DFT results

formula, space group, system, method, remark, result
PtCoO2, R-3m, "delafossite structure, in shear on (0001) along [01-10], other stresses relaxed", GGA-PBEsol, the same calculation in r2SCAN missed its lab check, ideal shear strength (ISS) taken as the first peak in true stress 29.4 GPa
WS2, P6_3/mmc, "2H, (0001)[1-100] shear, all other stress components relaxed", rev-vdW-DF2, the same calculation in r2SCAN+rVV10 missed its lab check, ideal shear strength (ISS) taken as the first peak in true stress 0.59 GPa
Ge, Fd-3m, "ordered alloy with O on 1 of 16 Ge sites, neutral Ge15O cell of symmetry Imm2, in shear on (111) along [11-2], other stresses relaxed", HSE06 on r²SCAN geometries, "not checked against measurements; a rough estimate, from a coarse k-mesh; the cell distorts with no load, and only one orientation of that was followed; earlier instabilities weren't tested", ideal shear strength τ_max (estimated at the strain where the r2SCAN stress peaks) 4.95 GPa
InP, F-43m, "ordered alloy with Mg on 1 of 8 In sites, neutral In7MgP8 cell of symmetry F-43m, in shear on (111) along [11-2], other stresses relaxed", GGA-PBEsol, not checked against measurements; earlier instabilities weren't tested, ideal shear strength (ISS) taken as the first peak in true stress 3.22 GPa; engineering shear strain at peak shear stress 31.5 %; change in ideal shear strength relative to the pure host -19.0 %
IrO2, P4_2/mnm, "rutile-type, (010)[001] shear, all other stress components relaxed", GGA-PBEsol, the same calculation in r2SCAN missed its lab check; another distortion may set in much earlier, ideal shear strength (ISS) taken as the first peak in true stress 36.1 GPa
CaO, Fm-3m, pure shear stress on the (110) plane in the [1-10] direction, r²SCAN, this method missed its lab check; in r2SCAN an instability sets in before the peak, ideal shear strength (ISS) taken as the first peak in true stress 12.3 GPa; ideal-strength-to-shear-modulus ratio 0.144